First-principles data

- HfSeS (space group P3m1, #156), electrons as charge carriers: HSE06 + SOC highest power factor over relaxation time (with a coefficient of at least 100 microvolt per K, 300 K) 30 ×10¹⁰ W/(m K² s)
- MgZr(SO4)3 (space group R3c, #161), electrons as charge carriers: r2SCAN + SOC (remark: The electrons are so heavy that they may hop rather than move in bands, which the calculation assumes) highest power factor over relaxation time (300 K) 7.1 ×10¹⁰ W/(m K² s), highest power factor over relaxation time (600 K) 6.0 ×10¹⁰ W/(m K² s), highest power factor over relaxation time (900 K) 5.2 ×10¹⁰ W/(m K² s)